DFT results

* MnTlBr$_{2}$F in P4/mmm: r2SCAN+U+rVV10 electron DOS effective mass 0.26 m_e, conduction-band effective DOS at 300 K 3.4e+18 cm^-3, energy distance to the next-lowest conduction band with the same spin orientation 1.31 eV, valence-band hole effective mass 0.50 m_e, density of states effective mass of holes 0.47 m_e, 300 K effective density of valence-band states N$_{V}$ 8e+18 cm^-3
* Al$_{2}$MnTe$_{4}$ in I-42m: r2SCAN+rVV10 energy above the ground-state hull 10 meV atom⁻¹, crystal binding energy relative to isolated atoms 3.53 eV/atom, density ρ 4.70 g/cm³, ΔE$_{f}$ with SOC -0.529 eV/atom